When the (100) surface of ThRh2Si2 [I4/mmm] (6.1 Å film) is calculated with r2SCAN, the mean nearest-neighbor separation is 2.504 Å, the separation of the film's two opposite outermost atomic planes is 4.264 Å and the smallest interatomic separation is 2.311 Å. When the (001) surface of Cr [Im-3m] (7.0 Å film) is calculated with PBEsol (remark: doubtful), the mean nearest-neighbor separation is 2.401 Å, the separation of the film's two opposite outermost atomic planes is 5.520 Å and the smallest interatomic separation is 2.387 Å. We ran r2SCAN on the (11$\bar{2}$0) CaCuP surface [P6$_{3}$/mmc] (film 4.0 angstroms in thickness) and found that its mean nearest-neighbor separation is 2.403 Å, its separation of the film's two opposite outermost atomic planes is 1.850 Å and its smallest interatomic separation is 2.203 Å. When the (111) Cu3Au-type ScPt$_{3}$ surface (film 6.9 angstroms in thickness) is calculated with PBE, the mean nearest-neighbor separation is 2.798 Å, the separation of the film's two opposite outermost atomic planes is 4.664 Å and the smallest interatomic separation is 2.776 Å. When the (10$\bar{1}$0) zeta′-Ag$_{2}$Ga surface (film 13.6 angstroms in thickness) is calculated with PBE, the mean nearest-neighbor separation is 2.743 Å, the separation of the film's two opposite outermost atomic planes is 11.63 Å and the smallest interatomic separation is 2.683 Å. We ran LDA on the (10$\bar{1}$0) Hf$_{2}$CN surface [R$\bar{3}$m] (film 5.5 angstroms in thickness) and found that its mean nearest-neighbor separation is 2.058 Å, its separation of the film's two opposite outermost atomic planes is 4.212 Å and its smallest interatomic separation is 2.008 Å. We ran PBE on the (11$\bar{2}$0) InAuCuSb surface [P3m1] (film 4.3 angstroms in thickness) and found that its mean nearest-neighbor separation is 2.638 Å, its separation of the film's two opposite outermost atomic planes is 3.217 Å and its smallest interatomic separation is 2.601 Å. We ran r2SCAN on the (110) zincblende zinc sulfide surface (film 9.5 angstroms in thickness) and found that its mean nearest-neighbor separation is 2.288 Å, its separation of the film's two opposite outermost atomic planes is 7.889 Å and its smallest interatomic separation is 2.251 Å.